DFT results

β-Ga$_{2}$O$_{3}$(010) (clean surface), etch step *OH + *OH → *O + H2O(g) (H2O forming from OH and a neighbouring OH; once the site has reacted with 2 HCl), periodic slab with a lateral area of 1.37 nm² by r²SCAN+rVV10 (remark: not checked against measurements; other bonds change too; the initial surface may have a lower form; the surface is metastable, as it has a lower form) => reaction energy (to the separated products, at the best site found) 2.35 eV
rhombohedral LaAlO$_{3}$, Cu$_\text{Al}$ defect, net magnetization 1 μB (q = +1), 2 μB (q = 0) by HISS (remark: such values missed their lab check) => vertical emission energy for radiative electron capture at charge state +1 4.76 eV, optical ionization energy (vertical) for hole detrapping from charge +1 1.40 eV
wurtzite GaN (P63mc), B on Ga's site next to Zn on Ga's site, charge 0, spin 1/2, about C1 symmetry, nucleus: Ga with 4 N at 1.92 to 1.94 Å, 1.93 Å from the atom with the most spin by HSE06 (remark: the isotropic part lacks core polarization) => isotropic hf interaction constant a of ⁶⁹Ga -105 MHz, dipolar hyperfine coupling T(⁶⁹Ga) (A∥ = A$_{iso}$ + 2T) -0.94 MHz
amorphous InGaZnO4 (cooled at 3 K/ps), O atom (neighbours Zn at 1.98 Å (which has 4 O), In at 2.08 Å (5 O), In at 2.13 Å (5 O), In at 2.54 Å (4 O); 3.09 Å from the defect) at an O vacancy (charge 0; the missing O was bonded to 3 In; nearest metals In at 1.9 Å, In at 2.0 Å, In at 2.1 Å, Zn at 2.9 Å and Ga at 3.4 Å) by r²SCAN with a full core hole (remark: such values missed their lab check; a learned potential made the glass) => chemical shift of the O K absorption edge onset vs. the same atom with the defect absent -0.67 eV, defect-induced shift of the same atom's O K-edge absorption centroid 0.02 eV